Calculated properties

cyclo[C(CH3)CH(O)CHCCH]_ads → cyclo[C(CH3)CCCHCH(O)]_ads + H_ads at the iridium (100) surface; harmonic transition-state theory on r2SCAN+rVV10//rev-vdW-DF2 (remark: the same calculation in rev-vdW-DF2 missed its lab check on barriers); log10 of the forward rate constant in s⁻¹ (200 °C): 9.3; log10 of the forward rate constant in s⁻¹ (300 °C): 10.0; log10 of the forward rate constant in s⁻¹ (400 °C): 10.5; log10 of the backward rate constant in s⁻¹ (300 °C, per site at unit coverages): 7.6
CH2N* → HCN* + H* step on the (101) face of Al/Cu-terminated θ-CuAl2; harmonic transition-state theory on RPBE//rev-vdW-DF2; log10 of the forward rate constant in s⁻¹ (200 °C): 3.6; log10 of the forward rate constant in s⁻¹ (300 °C): 5.3; log10 of the forward rate constant in s⁻¹ (400 °C): 6.5; log10 of the backward rate constant in s⁻¹ (300 °C, per site at unit coverages): 7.2
reaction Ni(iPr-dad)* → Ni* + iPr-dad* on Ni/Si-terminated NiSi(111), iPr-dad: 1,4-diisopropyl-1,4-diazabutadiene; harmonic transition-state theory on optB88-vdW//rev-vdW-DF2 (remark: the same calculation in rev-vdW-DF2 missed its lab check on barriers; the saddle has no imaginary mode on a rigid slab); log10 of the forward rate constant in s⁻¹ (200 °C): 2.5; log10 of the forward rate constant in s⁻¹ (300 °C): 4.2; log10 of the forward rate constant in s⁻¹ (400 °C): 5.4
Rh(CH2CHCH2)3 + O → Rh(CH2CHCH2)2 + CH2CH(CH2)O reaction with all species adsorbed on Rh(100); harmonic transition-state theory on r2SCAN+rVV10//rev-vdW-DF2 (remark: the same calculation in rev-vdW-DF2 missed its lab check on barriers; a bond is so stretched that an adsorbate may be little more than its pieces; the barrier may be far too high, as the path may not begin at the reactant's lowest pose; the path may not begin at the reactant's pose; DFT didn't follow the whole path); log10 of the forward rate constant in s⁻¹ (200 °C, per site at unit coverages): -0.2; log10 of the forward rate constant in s⁻¹ (300 °C, per site at unit coverages): 1.9; log10 of the forward rate constant in s⁻¹ (400 °C, per site at unit coverages): 3.4